First-principles data

TiB2 (space group P6/mmm), AlB2-type structure, in shear on (10-10) along [-12-10], other stresses relaxed
functional: r2SCAN meta-GGA
τ_true(γ = 21%): 55.7 GPa
τ_true(γ = 24.5%): 61.4 GPa
τ_true(γ = 28%): 64.6 GPa
τ_true(γ = 29.8%): 64.4 GPa
τ_true(γ = 30.6%): 63.5 GPa
τ_true(γ = 31.5%): 60.9 GPa

iridium (space group Fm-3m, cubic), cleavage along a (111) plane doped with La at Ir sites, 3.91 La atoms/nm² (1 per 4 primitive surface cells), charge-neutral supercell, cleaved between atomic layers 2.22 Å apart
functional: r2SCAN meta-GGA
remark: r2SCAN probably overstates the clean faces' magnetism
unrelaxed E_sep (opening δ = 0.25 Å): 0.386 J/m2
unrelaxed E_sep (opening δ = 0.45 Å): 0.958 J/m2
unrelaxed E_sep (opening δ = 0.65 Å): 1.550 J/m2
unrelaxed E_sep (opening δ = 0.9 Å): 2.200 J/m2
unrelaxed E_sep (opening δ = 1.4 Å): 3.090 J/m2
unrelaxed E_sep (opening δ = 2.2 Å): 3.718 J/m2

monolayer GaInSe3 in the α-In2Se3 structure with atomic sequence Se–Ga–Se–In–Se from bottom to top, polar form with its fourfold metal at the bottom, uniform polarization reversal at fixed lattice, starting from fourfold metal below and sixfold above, s = path length over all atoms
functional: r²SCAN+rVV10
remark: not checked against measurements
energy along the path relative to s = 0, at s = 4.48 Å: 460.9 meV per 5-atom cell

gold dialuminide (space group Fm-3m, cubic), freestanding 0.21 nm (110) film, 1 atom thick, at 300 K, current in the [1-10] direction
functional: r2SCAN meta-GGA
remark: not checked against measurements
Sharvin conductance per unit width with EF shifted by -0.2 eV: 3.89 G₀/nm
Sharvin conductance per unit width with EF shifted by -0.1 eV: 4.26 G₀/nm
Sharvin conductance per unit width with EF shifted by +0.1 eV: 4.76 G₀/nm
Sharvin conductance per unit width with EF shifted by +0.2 eV: 4.69 G₀/nm

an O vacancy near the interface of Al2O3 on In-terminated InP(001), 0.1 Å into the amorphous Al2O3 from interface 1, the upper cation-terminated (001) face of InP against Al2O3, total charge 0, reaction: the O vacancy + H2 → 2 H on its cations
functional: HSE06 + transition-state theory with a kT/h prefactor
remark: one path at one site in one model; not checked against measurements
log10(k_forward [s⁻¹]), ZPE included, at 125 °C: 1.7
log10(k_forward [s⁻¹]), ZPE included, at 400 °C: 6.5

HfZrO4 (space group Pc), La on Hf's site next to Mg on Hf's site, polar orthorhombic phase, Hf and Zr in alternate (001) planes, charge 0, spin 1/2, about C1 symmetry, nucleus: Hf with 8 O at 2.04 to 2.58 Å, 2.58 Å from the atom with the most spin
functional: r²SCAN on HSE06 geometries
remark: a lower, rearranged state exists; the isotropic part lacks core polarization
Hf-177 isotropic HFCC: -9.89 MHz
dipolar ¹⁷⁷Hf hyperfine coupling constant T (A∥ = a_iso + 2T): -0.44 MHz

adsorbed F atom on the Cu(100) surface, least tightly bound of 6 adsorbed F per cell (10.2 per nm²), on its energetically most favorable site, with the others kept on the surface
functional: rev-vdW-DF2
lowest of the three F normal-mode frequencies in a rigid host: 100 cm-1
second lowest of the three F normal-mode frequencies in a rigid host: 139 cm-1
highest of three vibrational eigenfrequencies with only the F atom free to move: 309 cm-1

the reaction CoCp(CO)2* → Co(cyclo[CCHCHCHCH])(CO)2* + H* on Co/Si-terminated CoSi2(110)
functional: harmonic transition-state theory on RPBE//rev-vdW-DF2
remark: it probably has a faster way to split
log10 of the forward rate coefficient in s⁻¹ at 200 °C: 4.2
log10 of the forward rate coefficient in s⁻¹ at 300 °C: 5.9
log10 of the forward rate coefficient in s⁻¹ at 400 °C: 7.0
300 °C reverse rate constant per site at unit coverages, log10(k/s⁻¹): 2.8
base-10 logarithm of the reactive sticking coefficient at 300 °C: -10.1

reaction MoO2(acac)2(g) + 5/6 NH3(g) → Mo(s) + 7/4 Hacac(g) + 5/4 CO(g) + 5/12 N2(g) + 5/4 H2O(g), Hacac: acetylacetone (enol), acac: acetylacetonate
functional: r²SCAN+rVV10//rev-vdW-DF2
remark: this method missed its lab check, putting depositions too far uphill
reaction energy (electronic): 3.43 eV
ΔG at 200 °C with each gas at 1 bar: 1.08 eV
ΔG at 300 °C with each gas at 1 bar: 0.63 eV
ΔG at 400 °C with each gas at 1 bar: 0.19 eV

monoclinic zirconium oxide (space group P21/c, monoclinic), Zr-site Ru (Ru_Zr), charge +2, spin 1, about C1 symmetry, nucleus: O with 1 Ru at 2.11 Å, 3 Zr at 2.22 to 2.32 Å and 2 O at 2.38 to 2.40 Å, 2.11 Å from the atom with the most spin
functional: r²SCAN on HSE06 geometries
remark: the ground state is unsure
electric quadrupole interaction constant eQV_zz/h of O-17: -6.63 MHz
spin density integrated over the atom's Voronoi cell: -0.023 electrons

SiO2/Si3N4 interface, N atom (bonded to 2 Si at 1.62 to 1.65 Å with an angle of 132°; 3.8 Å from the defect's centre; 2.6 Å into the amorphous Si3N4 from the interface) at a Si dangling bond (backed by two N and one O) with As in place of the Si (charge -2; at the interface) in a stack
functional: PBEsol ΔSCF on HSE06 geometries
remark: atoms' shifts narrowly missed their lab check; one small model of the interface
N 1s CLS vs. mean BE inside defect-free a-Si3N4: -2.67 eV
N 1s core-level shift in the initial-state approximation, relative to the average for atoms inside the amorphous Si3N4 in the absence of the defect: -2.70 eV
N 1s binding energy shift arising from final-state effects, relative to the average line inside the amorphous Si3N4 in the absence of the defect: 0.03 eV

AlMo3 (space group Pm-3n, cubic), Cr3Si-type crystal, [110] shear loading on (001), cell otherwise free to relax
functional: RPBE
τ_true(γ = 21%): 17.6 GPa
τ_true(γ = 24.5%): 19.1 GPa
τ_true(γ = 28%): 20.1 GPa
τ_true(γ = 31.5%): 20.3 GPa
τ_true(γ = 35%): 19.6 GPa